DFT results

[DFT-r2SCAN] In6P4AsSb (C2): calculated maximum bandgap in the neighbourhood of the Fermi energy = 0.546 eV, calculated HOMO-LUMO energy gap ΔE_HL = 0.546 eV
[DFT-HSE06] Cd3Zn4O7 (Cm, monoclinic), neutral vacancy on the oxygen sublattice (V_O) (site 4 of 7), 28-atom supercell: calculated maximum bandgap in the neighbourhood of the Fermi energy = 1.766 eV, calculated HOMO-LUMO energy gap ΔE_HL = 1.766 eV
[HISS] SrInClBr2 (P21/m), neutral Cl vacancy, 30-atom cell (remark: doubtful: a label or description may not fit the structure that was computed): calculated maximum bandgap in the neighbourhood of the Fermi energy = 2.005 eV, calculated HOMO-LUMO energy gap ΔE_HL = 1.007 eV, largest atomic spin magnetic moment = 0.162 Bohr magnetons
[DD-RSH-CAM] In3AlN4 (Amm2, orthorhombic), neutral vacancy on the indium sublattice (V_In) (site 2 of 2), 32-atom supercell: calculated maximum bandgap in the neighbourhood of the Fermi energy = 1.010 eV, calculated HOMO-LUMO energy gap ΔE_HL = 1.010 eV, net spin magnetic moment per cell = 3 Bohr magnetons, largest atomic spin magnetic moment = 0.716 Bohr magnetons
[r2SCAN+D3(BJ)-ATM] Mg3CdO4 (Pmn2_1, orthorhombic), mercury substituting for cadmium (Hg_Cd), 1 of 4 replaced: calculated maximum bandgap in the neighbourhood of the Fermi energy = 2.304 eV, calculated HOMO-LUMO energy gap ΔE_HL = 2.304 eV
[v2-sregTM] TiMnPtAl (F-43m, cubic): calculated maximum bandgap in the neighbourhood of the Fermi energy = 0.431 eV, calculated HOMO-LUMO energy gap ΔE_HL = 0.431 eV
[r2SCANh] Cu2HgO4 (I4_1/amd, tetragonal): calculated maximum bandgap in the neighbourhood of the Fermi energy = 1.611 eV, calculated HOMO-LUMO energy gap ΔE_HL = 1.611 eV
[DFT-HSE06] Na2CdSnBr6 (R3, rhombohedral), neutral bromine on the sodium site (Br_Na) (site 1 of 2), 30-atom supercell: calculated maximum bandgap in the neighbourhood of the Fermi energy = 2.386 eV, calculated HOMO-LUMO energy gap ΔE_HL = 2.386 eV
[TASK] InB3N4 (P3m1), neutral B vacancy (site 2 of 3), 32-atom cell: calculated maximum bandgap in the neighbourhood of the Fermi energy = 1.089 eV, calculated HOMO-LUMO energy gap ΔE_HL = 0.000 eV
[DFT-HSE06] SrTl2SnCl6 (R3, rhombohedral), lead substituting for thallium (Pb_Tl) (site 2 of 2), 1 of 8 replaced: calculated maximum bandgap in the neighbourhood of the Fermi energy = 2.029 eV, calculated HOMO-LUMO energy gap ΔE_HL = 1.338 eV, net spin magnetic moment per cell = 1 Bohr magnetons, largest atomic spin magnetic moment = 0.274 Bohr magnetons
[HISS] Bi4V2O11 (P-1): calculated maximum bandgap in the neighbourhood of the Fermi energy = 3.764 eV, calculated HOMO-LUMO energy gap ΔE_HL = 3.764 eV
[B3LYP] FrK2As (Fm-3m), Cs substituting for K, 1 in 16: calculated maximum bandgap in the neighbourhood of the Fermi energy = 1.212 eV, calculated HOMO-LUMO energy gap ΔE_HL = 1.212 eV
[HSEsol] CsNaC2 (Pbcm, orthorhombic), neutral vacancy on the carbon sublattice (V_C) (5-fold site), 32-atom supercell (remark: doubtful: a label or description may not fit the structure that was computed): calculated maximum bandgap in the neighbourhood of the Fermi energy = 1.561 eV, calculated HOMO-LUMO energy gap ΔE_HL = 1.561 eV, net spin magnetic moment per cell = 2 Bohr magnetons
[DFT-r2SCAN] GaAl7As8 (Amm2, orthorhombic), neutral vacancy on the arsenic sublattice (V_As) (site 3 of 5), 64-atom supercell: calculated maximum bandgap in the neighbourhood of the Fermi energy = 1.204 eV, calculated HOMO-LUMO energy gap ΔE_HL = 0.000 eV
[N12-SX] Ge2Bi3SbTe8 (P1, triclinic), neutral germanium on the tellurium site (Ge_Te) (site 8 of 8), 28-atom supercell: calculated maximum bandgap in the neighbourhood of the Fermi energy = 0.550 eV, calculated HOMO-LUMO energy gap ΔE_HL = 0.000 eV
[CAM-B3LYP] In4NP3 (Pmm2, orthorhombic): calculated maximum bandgap in the neighbourhood of the Fermi energy = 2.486 eV, calculated HOMO-LUMO energy gap ΔE_HL = 2.486 eV